DFT results

Calculations on the gas-phase oxygen transfer Rh(acac)(CO) + N2O → RhO(acac)(CO) + N2 (acac: acetylacetonate) with ωB97X-D3(BJ) yield a Rh partial charge in the first reactant (Hirshfeld scheme) of 0.26 e, a second reactant's reacting N–O bond length of 1.18 Å, a Mayer bond order (MBO) of the reactive N–O bond in the second reactant of 1.74 and a Hirshfeld stockholder charge on the N atom where the second reactant reacts of 0.22 e.
Calculations on tricarbonyl(trimethylenemethane)ruthenium adsorbed on a full inhibitor layer of butanoic acid (bound by nPrCOOH + OH* → C4H7O2* + H2O; 0.7 per nm²) on SiOCH model surface of methylated a-SiO2 (2.8 Si-CH3/nm², 1.4 OH/nm²) (1.45 nm² supercell, gas pressure 10 Pa) with transition-state theory on optB88-vdW//r²SCAN+rVV10 (remark: not checked against measurements; one patch of a glass that a learned potential made; the slab may have a lower form; with estimated vibrations) yield a log10 of the equilibrium site occupancy (fraction of sites) by the intact molecule at 250 °C, neglecting reactions of -7.4.
With r²SCAN + spin-orbit coupling, we obtain for D019 Al3Y in P63/mmc, hexagonal (DFT-r2SCAN optimised crystal structure) a specific Sharvin conductance, (0001) plane of 0.565 ×10¹⁵ S/m², a specific Sharvin conductance, (10-10) plane of 0.308 ×10¹⁵ S/m², a specific Sharvin conductance, (11-20) plane of 0.317 ×10¹⁵ S/m² and a specific Sharvin conductance, (10-11) plane of 0.485 ×10¹⁵ S/m².
Calculations on thiophene adsorbed on bare Si(100), with buckled dimers (p(2×2)) (molecular adsorption, coverage 0.85 nm⁻²) with r²SCAN+rVV10 yield a change in vacuum level on adsorption of -0.44 eV.
With HSE06 on r²SCAN+rVV10 geometries, we obtain for the polar o-phase of Hf0.5Zr0.5O2 (Pca2₁) ((001) thin film, in-plane biaxial strain +3%, one Hf16Zr16O64 quasirandom supercell, homogeneous ferroelectric switching along the Pbcm path in which O²⁻ penetrates the cation planes) a computed VBM–CBM gap (at the transition state) of 5.0 eV.
With PBE0-D3(BJ)//ωB97X-D3(BJ), we obtain for cleavage of the Al(NH2)2–F bond in gas-phase AlF(NH2)2 (remark: not checked against measurements) a BDE at 0 K of 6.61 eV.
With r²SCAN, we obtain for an In atom (neighbours O at 2.12, 2.15, 2.26 and 2.28 Å; H at 1.72 Å; nearest metal Zn at 3.24 Å; 1.72 Å from the defect) at interstitial H (charge -1; as H on metal; nearest metals In at 1.7 Å, Ga at 2.9 Å, In at 2.9 Å, Ga at 3.4 Å and Ga at 3.5 Å) in a-InGaZnO4 (low density, 5.53 g/cc) (remark: not checked against measurements; a learned potential made the glass; usually not the lowest form at this charge; includes a lasting rearrangement of the glass; without the cell's charged background, about 0.2 eV higher per unit of positive charge; with the core hole its sign may differ) an In 1s BE shift (initial state only) vs. mean In BE of the defect-free film of -0.03 eV and an In 1s binding energy shift without final-state effects, relative to the same atom in the absence of the defect of -0.38 eV.
Calculations on LuPd2Si2 in I4/mmm with r²SCAN (remark: not checked against measurements) yield an open Fermi surface sheets as a percentage of total Fermi surface area of 76 % and a closed hole pocket share of the Fermi surface area of 24 %.